DFT results

[r²SCAN] In2GeS4 (C2/m): electrons per atom (filled shells, S 3p) = 4.6, band centre from the valence band top (filled shells, S 3p) = -2.99 eV
[r²SCAN] BiCuOS (P4/nmm): electrons per atom (filled shells, Bi 6s) = 1.8, band centre from the valence band top (filled shells, Bi 6s) = -10.33 eV, electrons per atom (filled shells, Bi 6p) = 1.5, band centre from the valence band top (filled shells, Bi 6p) = -5.37 eV, electrons per atom (filled shells, Cu 3d) = 9.8, band centre from the valence band top (filled shells, Cu 3d) = -2.01 eV
[r²SCAN+rVV10] CsErTa6Br18 (P-31c): electrons per atom (filled shells, Cs 5p) = 6.0, band centre from the valence band top (filled shells, Cs 5p) = -9.14 eV, electrons per atom (filled shells, Er 5d) = 1.7, electrons per atom (filled shells, Ta 5d) = 3.8, band centre from the valence band top (filled shells, Ta 5d) = -3.16 eV, electrons per atom (filled shells, Br 4p) = 5.3
[r²SCAN] lanthanum oxycarbonate (C2/c): electrons per atom (filled shells, La 5d) = 1.1, band centre from the valence band top (filled shells, La 5d) = -1.97 eV, electrons per atom (filled shells, La 4f) = 0.2, band centre from the valence band top (filled shells, La 4f) = -1.10 eV, electrons per atom (filled shells, C 2p) = 1.4, band centre from the valence band top (filled shells, C 2p) = -6.19 eV